First-principles data

Mn3Sn [P63/mmc], (0001) surface, 4.2 Å film / LDA / work function: 4.44 eV
(11-20)-oriented ordered SnS₀.₂Se₀.₈ surface [No. 166], film thickness 6.3 Å / PBEsol / work function: 4.19 eV
ordered PtGe₀.₅Si₀.₅, (100) thin film, ~8 Å slab cut parallel to the {110} planes of the tetragonal parent structure / PW91 / work function: 4.97 eV
(001)-oriented rock-salt zirconium(III) nitride surface, film thickness 6.8 Å / PBEsol (remark: doubtful: the k-mesh, or the interpolation on it, may be too coarse) / work function: 2.37 eV [measured: ZrN (Fm-3m): work function 3.9 eV]
(110)-oriented NiCu₂Al surface [No. 216], film thickness 10.1 Å / r2SCAN / work function: 4.88 eV
BiSbSe₃, Mn replacing Bi in a sheet, 25% Mn doping / rSCAN (remark: doubtful) / work function: 5.82 eV
(10-10)-oriented CuAl₃ surface [No. 164], film thickness 9.6 Å / PBE / work function: 4.02 eV
(001)-oriented Ni₃GeSi₂ surface [No. 59], film thickness 14.3 Å / PW91 / work function: 4.19 eV
(001)-oriented B33 HfNi surface, film thickness 6.0 Å / PBEsol / work function: 3.99 eV
(010)-oriented SrGa₂Al₂ surface [No. 12], film thickness 6.6 Å / PBE / work function: 4.03 eV
(010)-oriented TiTaSi₄ surface [No. 38], film thickness 7.1 Å / PBE / work function: 4.66 eV
Al, (111) film, about 12 Å thick, with Sb for the outermost Al / LDA / work function: 4.47 eV